Calculated properties

We ran DFT (LDA) on Pt8Sn (I4/mmm) (remark: doubtful: it includes the strain energy of another functional's geometry) and found that its ΔH_f is -0.1 eV per atom.
We ran DFT-PBEsol on Co3AgAl4 (No. 229) and found that its ΔH_f is -0.4 eV per atom.
When MnFe3 (P2/m) is calculated with DFT-PBEsol, the ΔH_f is 0.0 eV per atom.
We ran MACE-MPA-0 (machine-learned potential) on YHfNO2 (I212121) and found that its ΔH_f is -2.9 eV per atom.
We ran DFT-PBEsol on Sc3Ti3FeBiSb (No. 189) and found that its ΔH_f is -0.5 eV per atom.
We ran DFT-r2SCAN on Nb2SC MAX phase and found that its ΔH_f is -1.0 eV per atom.
We ran DFT-r2SCAN on Y3MnAl3Sn2 (No. 189) and found that its ΔH_f is -0.6 eV per atom.
We ran DFT-PBEsol on In3B3As4Sb2 (No. 156) and found that its ΔH_f is 0.3 eV per atom.
When Pt4Al5Ge (No. 65) is calculated with PET-OMAD-S (machine-learned potential), the ΔH_f is -0.7 eV per atom.
When Co4RuAl3 (No. 99) is calculated with DFT-PBEsol, the ΔH_f is -0.2 eV per atom.
When ZrIrSi (No. 189) is calculated with DFT-r2SCAN, the ΔH_f is -1.2 eV per atom.
When CoRh3P4S4 (No. 146) is calculated with DFT-PBEsol, the ΔH_f is -0.8 eV per atom.
When Hf2ZrSiO8 (No. 35) is calculated with DFT-PBEsol, the ΔH_f is -3.3 eV per atom.
We ran r²SCAN+rVV10 on YbRuS3 (Pnma) (remark: doubtful: it includes the strain energy of another functional's geometry) and found that its ΔH_f is -1.3 eV per atom.
When Na6Si2O7 (C2/m) is calculated with DFT-r2SCAN, the ΔH_f is -2.3 eV per atom. When Na6Si2O7 (phase not stated) is measured, the formation enthalpy is -3583 kJ/mol, or -2.4755 eV/atom (298 K).
We ran DFT-r2SCAN on Ti2MnAu2CoAl2 (No. 115) (remark: doubtful: it includes the strain energy of another functional's geometry) and found that its ΔH_f is -0.3 eV per atom.